DFT results

RPBE gives Zr at the Σ5 (310)[001] symmetric tilt grain boundary in fcc Al (one solute atom per 1.01 nm²) (remark: the same calculation in r2SCAN missed its lab check; may depend on the cell's size) a solute segregation energy to the lowest-energy site from a substitutional site in bulk Al (negative if bound) of -0.37 eV.
GGA-PBEsol gives ZrO2 (orthorhombic, Pca21, polar) with 1.56% of the anions replaced by N and 1.56% by Cl (Zr32O62NCl cell at its equilibrium lattice parameters) a mean static relative permittivity at constant strain of 26.7, a static dielectric constant along the long a axis at fixed strain of 23.1, a clamped static relative permittivity along b of 28.9 and an ε_c at fixed strain (static, polar axis) of 28.2.
optB86b-vdW on r2SCAN geometries gives a substitutional lanthanum impurity at the hafnium site in HfB2 (hafnium diboride) [P6/mmm] (remark: not checked against measurements; may not be converged with the cell's size) a La impurity formation energy, referenced to bulk La and bulk Hf of 4.41 eV.
HISS gives near-interface Ga_Hf in an a-HfO2/a-InGaZnO4 stack (0.6 Å into the amorphous HfO2 from interface 2, at a site bonded to 8 O, Fermi level at the VBM of amorphous InGaZnO4, against α-Ga and hcp Hf) (remark: one site in one model; a hybrid's energy for a metal is a doubtful reference; not checked against measurements) a formation energy of the defect with charge q = +1 of 5.46 eV, a formation energy of the defect with charge q = 0 of 7.73 eV and a formation energy of the defect with charge q = -1 of 9.54 eV.
GGA-PBEsol predicts that Ti diffusion along the coincidence interface of Cu(111) with bcc Ta(110) (heterointerface cell of 14:10 surface cells at 10.2°, Ta lattice strained to fit by 3.1% and -2.7%) (remark: the same calculation in r2SCAN missed its lab check; an idealized interface) has a segregation energy referenced to the solute's lowest-energy site in bulk Cu (negative values favor segregation) of -0.30 eV.
ωB97M-V/SMD//B3LYP-D4 gives the aqueous cleavage of the Ge-N bond of GeF3-NH2 (a cluster model of the oxidised surface of a nitride of Ge) by acid hydrolysis with H3O⁺ (3 further explicit waters, etchant at 1 mol/L, associative path) (remark: this method missed its lab check) an electronic energy ΔE of the third reaction intermediate (adduct) measured from the separated reactants of -149.7 kJ mol⁻¹, an electronic energy of the fourth transition state relative to the separated reactants (Ge-N breaks and 2 H transfers) of -41.3 kJ/mol and an electronic energy of the post-reactive complex measured from the reactants at infinite separation of -149.0 kJ mol⁻¹.
HSE06-D3(BJ)//r2SCAN+rVV10 predicts that the reaction Hf* + 4 F* + Al(CH3)3(g) → Hf vacancy + HfF3(CH3)(g) + AlF(CH3)2(g) at a top Hf atom (originally bonded to 6 F) on HfF4(-111) (1.78 nm² supercell) (remark: r2SCAN+rVV10 missed its lab check on which materials etch) has an overall reaction energy per atom removed of 2.90 eV.
r²SCAN predicts that an O atom (bonded to 3 Ga; 3.01 Å from the defect) at interstitial H (charge -1; as a hydroxyl; nearest metals Ga at 2.3 Å, Ga at 2.3 Å, Ga at 2.4 Å, Ga at 2.5 Å and Ga at 2.9 Å) in amorphous Ga2O3 (a-Ga2O3) (remark: such values missed their lab check; a learned potential made the glass; metals trap two of the electrons; includes a lasting rearrangement of the glass) has a nuclear quadrupole coupling constant C_Q of ¹⁷O of 6.02 MHz and a quadrupolar asymmetry parameter η_Q of 0.22.
RPBE ΔSCF on r2SCAN+rVV10 geometries predicts that a Co atom (in C6H5CoO; bonded to 6 C, and to 3 Cu of the surface) of the adsorbed product of the step CoCp(CO)2 → Co(C5H5)(CO)* + CO* on bare Cu(111) (coverage 1.14 per nm²) (remark: its lab check passed, but had no case like this; not fully relaxed in its magnetic state; its calibration, in a metal, may not carry over; the product may have lower forms; less sure for a transition metal in a compound) has a Co 2p3/2 BE (vs. E_F, one-point calibration to experiment) of 778.57 eV.
r²SCAN predicts that the (0001) facet of MoP (molybdenum phosphide) [P-6m2] (WC-type structure, 15.9 Å slab, cut between atomic planes 1.59 Å apart, with P outermost on one side and Mo on the other, reconstructed in a cell of 6.47 × 6.47 Å at 60°, on the side cut with P outermost, for the outermost P atom) has a net Bader charge of -0.39 e and a closest P-Mo contact of 2.435 Å.
r2SCAN molecular dynamics gives a primary knock-on nitrogen atom in GaN (gallium nitride) [P63mc] (wurtzite phase, primary knock-on atom with 4 Ga nearest neighbors, 192-atom simulation cell, T = 0 K, initial velocity along [0.45 -1 0.55 0.56], 32° from the vector to a nearest neighbor, aimed 1.0 Å wide of the Ga atom 1.6 Å ahead, one 15.7 eV recoil event) a ΔE_pot at 2.29 fs (relative to the pristine crystal) of 1.25 eV, a ΔE_pot at 3.83 fs (relative to the pristine crystal) of 3.64 eV, a ΔE_pot at 5.4 fs (relative to the pristine crystal) of 6.80 eV, a ΔE_pot at 8.04 fs (relative to the pristine crystal) of 8.46 eV, a ΔE_pot at 11.37 fs (relative to the pristine crystal) of 6.98 eV and a ΔE_pot at 17.4 fs (relative to the pristine crystal) of 10.64 eV.
r2SCAN ΔSCF on r2SCAN+rVV10 geometries gives a surface As atom (bonded to H and 3 Ga; 0.4 Å below the adsorbate-free surface's top heavy atom) beside the adsorbed product of the step MeOH → OMe* + H* (MeOH dissociates at a bond to H) on bare GaAs(110) (coverage 0.74 per nm²) (remark: its lab check passed, but had no case like this; the product may have lower forms) an As 3d5/2 chemical shift referenced to the substrate's own As 3d5/2 line of 0.65 eV, an initial-state term of ΔE_B(As 3d5/2) relative to the substrate line of 0.25 eV and a final-state (screening) contribution to the As 3d5/2 binding energy shift from the substrate line of 0.40 eV.
DFT-LDA predicts that antipolar orthorhombic (Pbca) ZrO2 doped with 6.25 cat.% Ba, charge-compensated by oxygen vacancies on 3.12% of the O sites (0% biaxial strain relative to the polar phase's (111) plane, lowest-energy orientation for this phase, one Zr30Ba2O62 SQS cell) (remark: not checked against measurements) has a total energy relative to the ferroelectric orthorhombic (Pca2_1) film of -19.9 meV per formula unit.
ωB97X-D3(BJ) gives the saddle point for the gas-phase Ga(C2H5)(OH)2 + H2O → Ga(OH)3 + C2H6 protonolysis reaction (reaction path with spin multiplicity 1) a bond-breaking Ga···C distance of 2.16 Å, a MBO of the breaking Ga–C bond of 0.58, a bond-breaking H···O distance of 1.24 Å, a MBO of the breaking H–O bond of 0.45, a Ga-O distance (forming bond) of 1.97 Å and a Mayer's bond order for the nascent gallium-oxygen bond of 0.61.
PBEsol on HSE06 geometries gives N on O's site next to Zn on In's site in bixbyite In2O3 [Ia-3] (charge +3, spin 1/2, on the In site with 6 O at a mean 2.19 Å, about C1 symmetry, nucleus: In with 5 O at 2.07 to 2.17 Å, 3.69 Å from the atom with the most spin) (remark: the isotropic part lacks core polarization) an isotropic hyperfine coupling constant a_iso for ¹¹⁵In of -3.30 MHz and an axial hyperfine parameter b for indium-115 (with A∥ = a + 2b) of 0.60 MHz.
PBEsol ΔSCF on r2SCAN+rVV10 geometries gives a C atom (in C3H9Sn; bonded to 3 H and Sn; one of 3 alike) of the adsorbed product of the step O-H* + SnMe4 → O-SnMe3* + CH4 on hydroxyl-covered wurtzite-type ZnO(0001) bearing 5.6 bridge-bonded OH groups per square nanometer (surface concentration Γ = 0.92 nm⁻²) (remark: not checked against measurements; the slab has an unscreened polarization field; the product may have lower forms) a core-level C 1s binding-energy shift (relative to C bonded to 3 H and Sn in gaseous SnMe4) of -1.39 eV.